Simulation summary

Ga vacancy with added H near the interface of amorphous HfO2 on amorphous InGaZnO4, z = 1.0 Å into amorphous InGaZnO4, with z = 0 at interface 1
functional: r2SCAN
remark: one site in one model; one charge is only metastable; the glass itself may hold the carrier; includes a wider rearrangement of the stack; an unsure charge correction; its depth differs with its charge; the same calculation in HSE06 missed its lab check
(+2/+1) charge transition level above the VBM of amorphous InGaZnO4: -0.04 eV

interstitial Ga near the interface of amorphous SiO2 on amorphous InGaZnO4 (model 2), amorphous SiO2 layer, 2.3 Å away from interface 2, bonded to 5 oxygen atom(s) when the charge is +3 and 1 when it is +1
functional: r2SCAN
remark: one site in one model; one charge is only metastable; not converged with the cell's size; an unsure charge correction; its depth differs with its charge; the same calculation in HSE06 missed its lab check
(+3/+2) charge transition level above the VBM of amorphous InGaZnO4: 3.02 eV
(+3/+1) charge transition level above the VBM of amorphous InGaZnO4: 2.02 eV

In substituting for Al near the a-Al2O3/a-InGaZnO4 interface, 0.2 Å deep in the a-InGaZnO4 layer measured from interface 1, bonded to 5 O
functional: HISS
remark: one site in one model; a metastable level in HSE06; involves a charge at which the stack's own anions bond to each other; the same calculation in HSE06 missed its lab check
(+2/+1) charge transition level above the VBM of amorphous InGaZnO4: 2.38 eV